DFT results

When the neutral Seᵢ defect in MgZn₇S₄Se₄ (P1, no. 1) (32-atom supercell) is calculated with r2SCAN, the largest shift of a host atom is 1.207 Å.

We ran PBEsol on the CaSc₂In₃(101) surface (P4/mmm, no. 123) (13.6 Å thin film) and found that its calculated band gap is 0.00 eV.

We ran TPSS on the neutral Hf_Si defect in HfSnSi₂O₈ (Cmmm, no. 65) (24-atom cell, chemical potentials of the pure elements) (remark: doubtful: it includes the strain energy of another functional's geometry) and found that its defect formation energy is -1.78 eV.

When the Al_B defect in SrInB₂O₆ (R3̄, no. 148) (on 1 of 8 sublattice sites) is calculated with HSE06, the density of states within about 0.4 eV of the Fermi level is 0.310 states/eV per atom.

When CaMgCu (P4/nmm, no. 129) is calculated with BEEF-vdW, the bulk modulus is 36 GPa.

We ran rev-vdW-DF2 on GePTe₃ (P2₁/m, no. 11) and found that its energy of formation is 0.05 eV per atom.

When the As_Ge defect in CaMgGe (Pnma, no. 62) (on 1 of 8 sublattice sites) is calculated with OFR2 (remark: doubtful: it includes the strain energy of another functional's geometry), the substitution energy is -0.67 eV.

When the Ir_V defect in rutile VO₂ (on 1 of 8 sublattice sites) is calculated with optB88-vdW, the density of states within about 0.4 eV of the Fermi level is 0.465 states/eV per atom, the spin polarisation near the Fermi level is 76.12 %, the net spin moment of the cell is 5.945 μB and the largest spin moment on one atom is 1.065 μB.

We ran r2SCAN on the TiVAs(100) surface (P4/nmm, no. 129) (7.1 Å thin film) and found that its mean distance to the nearest neighbour is 2.518 Å, its distance between the film's outermost nuclei is 5.660 Å and its shortest distance between two atoms is 2.433 Å.

We ran PBEsol on a neutral C interstitial in CsAgCl3 (I4/mmm) (40-atom cell, from the pure elements) and found that its defect formation energy is 3.27 eV.

We ran r2SCAN on cubic BaF₂ and found that its shear modulus (Hill average) is 25.61 GPa, its Young's modulus (Hill average) is 67.42 GPa, its elastic constant C11 is 94.10 GPa, its elastic constant C12 is 44.58 GPa, its elastic constant C44 is 26.20 GPa and its Poisson's ratio (Hill average) is 0.316. In experiments on it, the shear modulus is 25.5 GPa (fluorite, 298 K, Hill average, pulse superposition), the Young's modulus is 65.4 GPa (298 K, Hill average of single-crystal elastic constants), the C11 is 91.99 GPa (single crystal, 298 K), the C12 is 41.6 GPa (C1, single crystal, 300 K), the C44 is 25.68 GPa (single crystal, 298 K) and the Poisson's ratio is 0.31 (cubic, 293 K, polycrystal average from single-crystal data).

We ran HSE06 on a neutral Au-on-Pd antisite (next to 10 Au and 2 Pd) in Pd3Au7 (C2/m) (30-atom cell, Au-rich) (remark: doubtful: it includes the strain energy of another functional's geometry) and found that its defect formation energy is -0.13 eV.

We ran r2SCAN on the Sr₂V₂O₇(110) surface (C2/m, no. 12) (17.6 Å thin film) and found that its ionization potential is 6.46 eV.

When TaNb₂C₃ (P4/nmm, no. 129) is calculated with HISS+SOC, the calculated band gap is 0.00 eV.

We ran HSE06 on the neutral Vac_Au defect (site 1 of 3) in Ca₂Au₄AgAl₃ (P4̄m2, no. 115) (30-atom cell, chemical potentials of the pure elements) (remark: doubtful: it includes the strain energy of another functional's geometry) and found that its defect formation energy is 1.05 eV.

We ran optB88-vdW on the neutral Ga_Pt defect in Pt₃In₈Ga (Pm3̄m, no. 221) (24-atom cell, chemical potentials of the pure elements) (remark: doubtful: it includes the strain energy of another functional's geometry) and found that its defect formation energy is 1.73 eV.